Computed values

With rev-vdW-DF2, we obtain for a vanadium dopant on a tungsten site (site 2 of 2) in W3MoTe8 (space group P-6m2, No. 187) (1 of 9 replaced) (remark: doubtful: the moment doesn't fit the electron count, so bands are partly filled on this k-mesh) a M_tot per cell of 0.624 μB and a largest local spin magnetic moment μ_spin of 0.331 μB.

Calculations on a neutral N interstitial in InAlN2 (space group P3m1) (36-atom cell) with PBE+D3 yield a M_tot per cell of 1 μB and a largest local spin magnetic moment μ_spin of 0.439 μB.